Computed values

hybrid DFT (HSE06) run on CuPt-ordered GaAlAs2, vacancy on the Al sublattice (remark: further charges may be stable) finished: (+/-) defect level above the top of the valence band = 0.59 eV, (+/-) defect level below the bottom of the conduction band = 1.12 eV, (-/2-) defect level above the top of the valence band = 0.89 eV, (-/2-) defect level below the bottom of the conduction band = 0.82 eV, (2-/3-) defect level above the top of the valence band = 1.13 eV, (2-/3-) defect level below the bottom of the conduction band = 0.58 eV
DFT (r2SCAN) run on (0 1 1) ScCr6Ge6 surface (Amm2, no. 38), outermost layer 2 Ge, subsurface 2 Cr finished: vacuum work function = 4.61 eV
DFT (r2SCAN) run on (0 0 1) Eu2W3O12 surface (C2/c, no. 15), outermost layer O, subsurface WO finished: change in distance of the outermost O atoms from the slab midplane on relaxation = 0.06 angstrom
DFT (r2SCAN) run on ErPdTl (P-62m), (10-10) surface, ending in half a plane of ErPdTl over Tl finished: vacuum work function = 3.88 eV
DFT (r2SCAN) run on (1 0 0) pyrite-type RuS2 surface, outermost layer S, subsurface Ru finished: change in distance of the outermost S atoms from the slab midplane on relaxation = -0.04 angstrom
DFT (r2SCAN) run on (0 1 1) MnRhGe surface (Ima2, no. 46), outermost layer Ge, subsurface Mn2Rh2, Ge, 2 Rh, 2 Ge, Mn and Mn finished: vacuum work function = 4.46 eV
DFT (r2SCAN) run on Ca4MgS5 (Immm), (105) surface, ending in Ca4MgS5 over Ca4MgS5, from the bulk band edges finished: valence band maximum below the vacuum level = 5.08 eV
PBE0 run on InGaZnO4 (P2/m, no. 10), vacancy on the Ga sublattice complexed with In-site Hf, an ordered alloy (remark: the host may rearrange around Hf_In–v_Ga(+1); Hf_In–v_Ga can rearrange into a lower defect) finished: (+/-) defect level above the top of the valence band = 1.68 eV